Computed values

LDA predicts that AuSe (space group P63mc) (remark: doubtful: it includes the strain energy of another functional's geometry) has a ΔE relative to C2/m (form 1) of 211.8 meV per atom. r²SCAN+D3(BJ) predicts that α-BiI (input structure: variant 2 in space group C2/m) (remark: doubtful: it includes the strain energy of another functional's geometry) has a ΔE relative to C2/m (form 1) of 0.880 meV per atom.